Calculated properties

We ran HSE06 on r2SCAN geometries on an In atom (neighbours O at 2.06, 2.11, 2.16, 2.16 and 2.32 Å; nearest metal In at 3.08 Å; 2.2 Å from the defect) at an O vacancy (charge +1; the missing O was bonded to 3 In and 1 Zn; nearest metals In at 2.2 Å, In at 2.3 Å, Zn at 2.6 Å, In at 2.6 Å and Ga at 3.3 Å) in amorphous In-Ga-Zn oxide (In:Ga:Zn = 4:1:1) (remark: a learned potential made the glass; it may ionize in a larger cell; this form is never the stable one in HSE06) and found that its s-channel spin population in the atom's projector augmented-wave sphere is 0.028 electrons, its p-orbital spin population in the atom's PAW sphere is 0.019 electrons and its d contribution to the atomic spin moment inside the PAW sphere is 0.006 electrons.
When a Ga atom (neighbours O at 1.84, 1.85, 1.87 and 1.91 Å; nearest metal Ga at 3.20 Å; 4.09 Å from the defect) at an O vacancy (charge +1; the missing O was bonded to 4 Ga; nearest metals Ga at 1.7 Å, Ga at 2.1 Å, Ga at 2.2 Å, Ga at 2.3 Å and Ga at 3.3 Å) in amorphous Ga₂O₃ (a-Ga₂O₃) is calculated with DFT (r2SCAN) (remark: a learned potential made the glass; this form is never the stable one in HSE06), the s-channel spin population in the atom's projector augmented-wave sphere is 0.007 electrons, the p-orbital spin population in the atom's PAW sphere is 0.005 electrons and the d contribution to the atomic spin moment inside the PAW sphere is 0.001 electrons.